{"compound": "1T-SnSSe", "method": "rSCAN", "remark": "doubtful: it includes the strain energy of another functional's geometry", "relative energy vs. the Cc polymorph [meV atom⁻¹]": -45.63}
{"compound": "fluorite-type SiO2", "space_group": "Fm-3m", "method": "LAK", "remark": "doubtful: it includes the strain energy of another functional's geometry", "relative energy vs. the Cc polymorph [meV atom⁻¹]": 1461}